Simulation summary

isolated slab of 6 cation layers cleaved from bulk rutile TiO2 (P42/mnm) along the (110) plane, 2×1, no adsorbates, 1 Al_Ti + 1 F_O / 38 Å², dopants mid-film; r2SCAN+rVV10 (remark: not checked against measurements); mean change on doping in the bond vectors of cation layer 1 (counted from the surface, mean of both faces) 0.01 Å; mean change on doping in the bond vectors of cation layer 2 (counted from the surface, mean of both faces) 0.02 Å; mean change on doping in the bond vectors of cation layer 3 (counted from the surface, mean of both faces) 0.11 Å
m-HfO2 (001) slab in vacuum (P21/c, 6 cation layers), p(2×1), clean surfaces, 2 substitutional Sc at Hf sites with 1 O vacancy per 53 Å² cell, dopants in the surface cation layer; r2SCAN+rVV10 (remark: not checked against measurements); mean change on doping in the bond vectors of cation layer 1 (counted from the face near the dopants) 0.58 Å; mean change on doping in the bond vectors of cation layer 2 (counted from the face near the dopants) 0.11 Å; mean change on doping in the bond vectors of cation layer 3 (counted from the face near the dopants) 0.04 Å; mean change on doping in the bond vectors of cation layer 4 (counted from the face near the dopants) 0.02 Å; mean change on doping in the bond vectors of cation layer 5 (counted from the face near the dopants) 0.01 Å; mean change on doping in the bond vectors of cation layer 6 (counted from the face near the dopants) 0.01 Å
m-HfO2 (-111) slab in vacuum (P21/c, 6 cation layers), without passivation, 1 Zr_Hf per 44 Å² cell, dopants in the top cation layer; r2SCAN+rVV10 (remark: not checked against measurements); mean change on doping in the bond vectors of cation layer 1 (counted from the face near the dopants) 0.02 Å; mean change on doping in the bond vectors of cation layer 2 (counted from the face near the dopants) 0.00 Å; mean change on doping in the bond vectors of cation layer 3 (counted from the face near the dopants) 0.00 Å; mean change on doping in the bond vectors of cation layer 4 (counted from the face near the dopants) 0.00 Å; mean change on doping in the bond vectors of cation layer 5 (counted from the face near the dopants) 0.00 Å; mean change on doping in the bond vectors of cation layer 6 (counted from the face near the dopants) 0.00 Å
freestanding (001)-oriented antipolar Pbca ZrO2 thin film with a thickness of 6 cation layers, indexed on a 10.1 × 5.3 × 5.1 Å cell, bare, doped with 2 N for O and 1 O vacancy per 53 Å² cell, dopants in the outermost cation layer; r2SCAN+rVV10 (remark: not checked against measurements; includes a lasting rearrangement of the host); mean change on doping in the bond vectors of cation layer 1 (counted from the face near the dopants) 0.69 Å; mean change on doping in the bond vectors of cation layer 2 (counted from the face near the dopants) 0.38 Å; mean change on doping in the bond vectors of cation layer 3 (counted from the face near the dopants) 0.17 Å; mean change on doping in the bond vectors of cation layer 4 (counted from the face near the dopants) 0.03 Å; mean change on doping in the bond vectors of cation layer 5 (counted from the face near the dopants) 0.01 Å; mean change on doping in the bond vectors of cation layer 6 (counted from the face near the dopants) 0.01 Å
m-Hf0.5Zr0.5O2 (001) slab in vacuum (P21/c, 6 cation layers), Hf and Zr in alternate planes, 2×1 cell, bare, doped with 1 La for Hf and 1 interstitial H per 53 Å² cell, dopants in the second cation layer at the face with the lower vacuum level before doping; r2SCAN+rVV10 (remark: not checked against measurements; includes a move of the H to the surface); mean change on doping in the bond vectors of cation layer 1 (counted from the face with the higher vacuum level before doping) 0.01 Å; mean change on doping in the bond vectors of cation layer 2 (counted from the face with the higher vacuum level before doping) 0.01 Å; mean change on doping in the bond vectors of cation layer 3 (counted from the face with the higher vacuum level before doping) 0.03 Å; mean change on doping in the bond vectors of cation layer 4 (counted from the face with the higher vacuum level before doping) 0.10 Å; mean change on doping in the bond vectors of cation layer 5 (counted from the face with the higher vacuum level before doping) 0.36 Å; mean change on doping in the bond vectors of cation layer 6 (counted from the face with the higher vacuum level before doping) 0.31 Å
T-phase (P42/nmc) HfO2 (101) film with 6 layers of metal ions and vacuum on both sides, indexed on a 3.6 × 3.6 × 5.2 Å cell, bare, doped with 1 La for Hf and 1 interstitial H per 45 Å² cell, dopants in the middle layers; r2SCAN+rVV10 (remark: not checked against measurements; the doped film is only metastable); mean change on doping in the bond vectors of cation layer 1 (counted from the surface, mean of both faces) 0.06 Å; mean change on doping in the bond vectors of cation layer 2 (counted from the surface, mean of both faces) 0.11 Å; mean change on doping in the bond vectors of cation layer 3 (counted from the surface, mean of both faces) 0.26 Å
T-phase (P42/nmc) ZrO2 (101) film with 6 layers of metal ions and vacuum on both sides, 1 Ta on Zr sites and 1 N on O sites per 45 Å² cell, second cation layer from the surface, unterminated, Miller indices referred to a 3.6 × 3.6 × 5.2 Å cell; r2SCAN+rVV10 (remark: not checked against measurements); mean change on doping in the bond vectors of cation layer 1 (counted from the face near the dopants) 0.45 Å; mean change on doping in the bond vectors of cation layer 2 (counted from the face near the dopants) 0.39 Å; mean change on doping in the bond vectors of cation layer 3 (counted from the face near the dopants) 0.21 Å; mean change on doping in the bond vectors of cation layer 4 (counted from the face near the dopants) 0.06 Å; mean change on doping in the bond vectors of cation layer 5 (counted from the face near the dopants) 0.02 Å; mean change on doping in the bond vectors of cation layer 6 (counted from the face near the dopants) 0.01 Å
isolated slab with 6 metal-atom layers built from bulk ferroelectric Pca21 ZrO2 in the (111) orientation, polar axis c, 1×2 cell, 2 OH⁻ on the positive face and 2 H⁺ on the negative face, doped with 1 Si for Zr per 92 Å² cell, dopants in the middle layers; r2SCAN+rVV10 (remark: not checked against measurements); mean change on doping in the bond vectors of cation layer 1 (counted from the polarization's positive face) 0.15 Å; mean change on doping in the bond vectors of cation layer 2 (counted from the polarization's positive face) 0.12 Å; mean change on doping in the bond vectors of cation layer 3 (counted from the polarization's positive face) 0.17 Å; mean change on doping in the bond vectors of cation layer 4 (counted from the polarization's positive face) 0.06 Å; mean change on doping in the bond vectors of cation layer 5 (counted from the polarization's positive face) 0.02 Å; mean change on doping in the bond vectors of cation layer 6 (counted from the polarization's positive face) 0.01 Å
m-Hf0.5Zr0.5O2 (111) slab in vacuum (P21/c, 6 cation layers), Hf and Zr in alternate planes, bare, doped with 1 Ge for Hf per 49 Å² cell, dopants in the second cation layer; r2SCAN+rVV10 (remark: not checked against measurements); mean change on doping in the bond vectors of cation layer 1 (counted from the face near the dopants) 0.17 Å; mean change on doping in the bond vectors of cation layer 2 (counted from the face near the dopants) 0.23 Å; mean change on doping in the bond vectors of cation layer 3 (counted from the face near the dopants) 0.09 Å; mean change on doping in the bond vectors of cation layer 4 (counted from the face near the dopants) 0.03 Å; mean change on doping in the bond vectors of cation layer 5 (counted from the face near the dopants) 0.01 Å; mean change on doping in the bond vectors of cation layer 6 (counted from the face near the dopants) 0.01 Å
m-HfO2 (-111) slab in vacuum (P21/c, 6 cation layers), adsorbate-free, 2 Y substituted for Hf and 1 O removed per 44 Å² cell, Y one cation layer below the outermost; r2SCAN+rVV10 (remark: not checked against measurements; includes a move of the O vacancy to the surface); mean change on doping in the bond vectors of cation layer 1 (counted from the face near the dopants) 0.82 Å; mean change on doping in the bond vectors of cation layer 2 (counted from the face near the dopants) 0.42 Å; mean change on doping in the bond vectors of cation layer 3 (counted from the face near the dopants) 0.17 Å; mean change on doping in the bond vectors of cation layer 4 (counted from the face near the dopants) 0.09 Å; mean change on doping in the bond vectors of cation layer 5 (counted from the face near the dopants) 0.05 Å; mean change on doping in the bond vectors of cation layer 6 (counted from the face near the dopants) 0.04 Å